compound, system, functional, remark, result
"In-Ga-Zn oxide (amorphous, 2:2:1 metal atomic ratio)", "O atom (bonded to 2 In and 1 Zn at 1.93 to 2.06 Å), defect-free, quenched sample 6", r2SCAN with semicore states, "such values missed their lab check; a learned potential made the glass; the sign means little, as η is near 1", quadrupole coupling C_Q of ¹⁷O -4.32 MHz
"amorphous SiO2 with 4.1 OH per nm², carrying the product of O-H* + Mo(cht)(CO)3 → O-Mo(CO)3(cht·H)*", "H2 adsorbed, 1.45 nm² cell, gas at 10 Pa", transition-state theory on rev-vdW-DF2//r2SCAN+rVV10, not checked against measurements; one patch of a glass that a learned potential made; the slab has a lower form, "log10 of the equilibrium fractional coverage by the intact molecule, ignoring reactions (250 °C) -7.7"
oxidation of the Ge-Si bond in the SiGe cluster model Ge(GeH3)(SiH3)(OH)-SiH3 by aqueous peracetic acid, "3 further explicit waters, etchant at 1 mol/L, multistep oxidation", ωB97M-V/SMD//B3LYP-D4, this method missed its lab check, "electronic energy of the reactant complex relative to the separated reactants -43.1 kJ/mol; electronic energy of the first transition state relative to the separated reactants (Si-O forms) 14.3 kJ/mol; electronic energy of the first intermediate relative to the separated reactants (with the bond whole) 2.6 kJ/mol; electronic energy of the second transition state relative to the separated reactants (H transfer) 6.7 kJ/mol; electronic energy of the second intermediate relative to the separated reactants (with the bond whole) -8.5 kJ/mol; electronic energy of the third transition state relative to the separated reactants (Ge-O forms, Ge-Si breaks and O-O breaks) 9.9 kJ/mol"
gas-phase reaction AsI3 + H2O → AsI2(OH) + HI, -, transition-state theory on ωB97M-V//PBE0-D3(BJ), not checked against measurements; the barrier from the reactants' complex may be much higher, log10 of the rate per molecule in s⁻¹ under 100 Pa of the co-reactant (200 °C) -5.4; log10 of the rate per molecule in s⁻¹ under 100 Pa of the co-reactant (300 °C) -4.0; log10 of the rate per molecule in s⁻¹ under 100 Pa of the co-reactant (400 °C) -2.9
"loss of one H atom from adsorbed CH3CCH2 to the Ni/Si-terminated NiSi(111) surface, leaving CH2CCH2* and H*", -, harmonic transition-state theory on rev-vdW-DF2, this method missed its lab check on barriers, "log10 of the forward rate constant in s⁻¹ (200 °C) -2.4; log10 of the forward rate constant in s⁻¹ (300 °C) 0.3; log10 of the forward rate constant in s⁻¹ (400 °C) 2.2; log10 of the backward rate constant in s⁻¹ (300 °C, per site at unit coverages) 2.0"
single gas-phase pair of neutral Fe and Sb atoms, lowest electronic state found, scalar-relativistic r2SCAN, -, highest occupied orbital energy (2.2 Å apart) -4.89 eV
"O-vacancy complex with 2 N in place of 2 neighboring O, near the interface between amorphous HfO2 and the amorphous In2O3 beneath it", 2.4 Å into the amorphous In2O3 from interface 1, HSE06, one site in one model, "net spin moment (charge state +1) 1 μB; largest Hirshfeld spin of one atom, on N (charge state +1) 0.87 μB"
4H-SiC, "substitutional Be on the C site, in its lowest form at each charge", HSE06, the same atoms are lower as another defect; the spin is unsure; it may have changed its form; not checked against measurements, transition level above the valence band top at +2% biaxial strain in the (001) plane (0/-1) 1.399 eV
gas-phase dissociation SiEtF⁻ → SiF⁻ + C2H5, -, ωB97M-V//ωB97X-D3(BJ), not checked against measurements, dissociation energy at 0 K 2.68 eV
ion-pair dissociation of gaseous Sn(SiH3) into Sn⁺ and SiH3⁻ by electron impact, -, r2SCAN-D4//ωB97X-D3(BJ), not checked against measurements, thermochemical threshold energy at 0 K 8.07 eV
bare RuAl(110) surface, "surface Ru atom (bonded to 6 Al and 4 Ru, and to Si of the adsorbate; 0.1 Å above the adsorbate-free surface's top heavy atom; one of 2 alike) beside reacted SiCl2 (split into ClSi (on Al and Ru) and Cl (on Al and Ru)), coverage 1.00 per nm²", PBEsol ΔSCF on r2SCAN+rVV10 geometries, "its lab check passed, but had no case like this; its calibration, in a metal, may not carry over; other products may be lower", "core-level Ru 3d5/2 binding energy (from the Fermi level, calibrated to one measured line) 278.81 eV"
Si-I, "interstitial Nb atom, charge 0, spin 1/2, about C3v symmetry, nucleus: Si with 4 Si at 2.31 to 2.40 Å and 1 Nb at 2.52 Å, 2.52 Å from the atom with the most spin", HSE06, "sensitive to the k-mesh; rough, as it's sensitive to the k-mesh; the isotropic part lacks core polarization", principal ²⁹Si hyperfine value (smallest in size) 27.1 MHz; principal ²⁹Si hyperfine value (middle in size) 31.2 MHz; principal ²⁹Si hyperfine value (largest in size) 31.2 MHz
"Sb-substituted, otherwise H-terminated Ge(001)-2×1 (a single Sb, paired with the first atom in its dimer)", "reaction Cl* + H* → HCl(g) (recombinative desorption) at neighbouring atoms of two dimers in one row (Ge-Cl and Ge-H), no H on Sb, 2.56 nm² cell", rev-vdW-DF2//r2SCAN+rVV10, not checked against measurements, reaction energy (to the separated products) 1.88 eV
single iridium adatom on iridium (111) with gold on a quarter of the top-layer lattice sites, -, r2SCAN+rVV10, the added element's arrangement is assumed, distance to the nearest Ir atom (at the easiest hop's saddle) 2.33 Å; height above the clean surface's outermost atom (at the easiest hop's saddle) 1.71 Å; Bader charge (at the easiest hop's saddle) -0.01 e; magnitude of its Hirshfeld spin moment (at the easiest hop's saddle) 1.43 μB
oxidative addition reaction CuCl + HI → CuHClI in the gas phase, -, transition-state theory with Eckart tunneling on PBE0-D3(BJ)//ωB97X-D3(BJ), "the same calculation in ωB97M-V missed its lab check on rates; needs a change of spin, so may be far slower; may be far slower at low pressure; a path in another spin may be far faster", "log10 of the rate constant in cm³ molecule⁻¹ s⁻¹ (100 °C, triplet path, high-pressure limit) -38.9; log10 of the rate constant in cm³ molecule⁻¹ s⁻¹ (200 °C, triplet path, high-pressure limit) -33.0; log10 of the rate constant in cm³ molecule⁻¹ s⁻¹ (300 °C, triplet path, high-pressure limit) -29.1; log10 of the rate constant in cm³ molecule⁻¹ s⁻¹ (400 °C, triplet path, high-pressure limit) -26.4"
melt-quenched amorphous InGaZnO4 (quench rate 3 K/ps), "O atom (bonded to 3 In and 1 Ga at 1.94 to 2.27 Å), defect-free, quenched sample 1", LAK on r2SCAN geometries, such values missed their lab check; a learned potential made the glass, quadrupole coupling C_Q of ¹⁷O 2.67 MHz